Simulation summary

gaseous Se(CF3), name: (trifluoromethyl)selenium by binary-encounter-Bethe (BEB) theory on G0W0 levels//ωB97X-D3(BJ) (remark: this method missed its lab check) => maximum total electron-impact ionization cross section 8.65 Å²
*NH<sub>2</sub> + *O → *NH + *OH on the mixed Si/Ti-terminated Ti<sub>5</sub>Si<sub>3</sub>(0001) surface by harmonic transition-state theory on optB88-vdW//rev-vdW-DF2 (remark: the same calculation in rev-vdW-DF2 missed its lab check on barriers; the program warned about an electronic state; a much lower path may exist) => base-10 logarithm of the per-site reverse rate constant in s⁻¹ at 300 °C and unit coverages -4.2
AlN, Y substitutional on Al next to a Ge substitutional on Al, charge 0, spin 1/2, about C1 symmetry, nucleus: N with 2 Al at 1.83 to 1.84 Å, 1 Ge at 1.91 Å and 1 Y at 2.19 Å, 1.91 Å from the atom with the most spin by DD-PBE0 on HSE06 geometries (remark: this charge is never the stable one) => ¹⁴N Fermi contact hyperfine constant 44.6 MHz, ¹⁴N anisotropic hyperfine constant b (A∥ = a + 2b) 6.01 MHz, ∫(ρ↑ − ρ↓) dV over the atom's Voronoi cell 0.126 electrons
MgO, N substitutional on O next to an Al substitutional on Mg, q = 0 by r²SCAN => avg. Bader charge (4 O sites, 2.3 Å from defect center) -1.69 e, avg. Bader charge (4 Mg sites, 2.3 Å from defect center) 1.66 e, Bader effective charge of an individual O atom at a distance of 3.0 Å from the defect center -1.68 e, Bader effective charge of an individual Mg atom at a distance of 3.1 Å from the defect center 1.66 e, avg. Bader charge (4 Mg sites, 3.2 Å from defect center) 1.67 e
parallel bilayer of GaSe-type AlSe on PtSe2 in AbC CaaC stacking, stacking listed bottom to top, anions in uppercase, layers strained to a common in-plane lattice constant by HSE06-D3(BJ) on r2SCAN+rVV10 geometries (remark: not checked against measurements) => potential step ΔV (upper minus lower vacuum) 63.5 mV
gas-phase dissociative ionization e⁻ + Mg(EtCp)F → Mg(EtCp)⁺ + F + 2 e⁻ by B2GP-PLYP-D3(BJ)//ωB97X-D3(BJ) (remark: not checked against measurements) => reaction threshold energy from thermochemistry at 0 K 12.49 eV
amorphous InGaZnO4 of low density (5.24 g/cm³), O atom (bonded to 1 In, 1 Ga and 1 Zn; 3.02 Å from the defect) at an O vacancy with one H 2.8 Å away (charge -1; as H on metal; the missing O was bonded to 2 Ga and 2 Zn; the metals nearest to the vacant site are Ga at 1.5 Å, Ga at 1.6 Å, Zn at 2.5 Å, Zn at 2.8 Å and Ga at 3.6 Å) by r²SCAN (remark: not checked against measurements; a learned potential made the glass; metals trap two of the electrons, and in HSE06 such forms are almost never as stable as charge +1; without the cell's charged background, about 0.2 eV higher per unit of positive charge; with the core hole its sign may differ) => initial-state O 1s core-level binding energy shift relative to the O average in the defect-free film -0.10 eV, initial-state O 1s core-level binding energy shift relative to the same atom in the defect-free structure -0.35 eV
amorphous In-Zn oxide (In:Zn = 1:1), Zn atom (bonded to 4 O; 2.84 Å from the defect) at an O vacancy holding one H (charge -1; as H on metal; the missing O was bonded to 1 In and 2 Zn; nearest metals Zn at 1.7 Å, Zn at 1.9 Å, In at 2.1 Å, Zn at 3.3 Å and Zn at 3.5 Å) by HSE06 on r2SCAN geometries (remark: such values missed their lab check; a learned potential made the glass; it may ionize in a larger cell; metals trap two of the electrons, and in HSE06 such forms are almost never as stable as charge +1) => ⁶⁷Zn quadrupole coupling constant (C_Q) 17.0 MHz
Si<sub>2</sub>H<sub>6</sub> on Si-terminated NiSi<sub>2</sub>(111) with a preadsorbed CH<sub>2</sub>CHCH<sub>2</sub> density of 5.2 × 10¹⁴ cm⁻², in-plane cell area 1.15 nm² by RPBE//rev-vdW-DF2 (remark: the same calculation in rev-vdW-DF2 missed its lab check on clean surfaces; the surface itself rearranges; the layer rearranges into a lower form than its reference; the search may have missed a lower arrangement of the layer) => binding energy to the surface (negative if bound) 0.23 eV, adsorption energy penalty vs. the clean surface (positive = weaker binding) 0.03 eV
the reaction SiH3OCH(CH3)2* → SiH2OCH(CH3)2* + H* on Si/Ti-terminated C54-TiSi2(131) (axes a < b < c) by r2SCAN+rVV10//rev-vdW-DF2 (remark: the same calculation in rev-vdW-DF2 missed its lab check) => forward activation barrier from the adsorbed reactant 0.01 eV, transition-state energy referenced to the vapour-phase reactant -2.01 eV
extra Rh atom in organosilicate glass (SiCOH), CH<sub>2</sub> bridge fraction 25%, ensemble mean over amorphous models, lowest-energy site in each by r²SCAN (remark: not checked against measurements; the glass is a bond-switching model; inside a band) => (3+/2+) triple donor level above the valence band -1.20 eV, (2+/+) double donor level above the valence band -0.08 eV
gaseous Ga(NH2)(NHtBu)2, name: amidobis(tert-butylamido)gallium by G0W0@ωB97X-D3(BJ)//ωB97X-D3(BJ) (remark: not checked against measurements) => binding energy of occupied level 20, counted from the highest, with levels of like energy grouped 23.6 eV, binding energy of occupied level 21, counted from the highest, with levels of like energy grouped 25.1 eV, binding energy of occupied level 22, counted from the highest, with levels of like energy grouped 25.4 eV, binding energy of occupied level 23, counted from the highest, with levels of like energy grouped 25.4 eV, binding energy of occupied level 24, counted from the highest, with levels of like energy grouped 26.3 eV, binding energy of occupied level 25, counted from the highest, with levels of like energy grouped 27.0 eV